DFT results

According to r2SCAN+rVV10, a Pca2_1 Hf0.5Zr0.5O2 (111) slab in vacuum (5 cation layers) (spontaneous polarization along c, Hf and Zr on alternating atomic planes, 2 F⁻ per 45 Å² added at the positive surface with an equal number of O exchanged for F at the negative one) (remark: not checked against measurements) has a deviation of the cation interplanar spacing d_3,4 from its bulk value (planes indexed from the surface with positive polarization charge) of -2.4 % and a deviation of the cation interplanar spacing d_4,5 from its bulk value (planes indexed from the surface with positive polarization charge) of -0.6 %.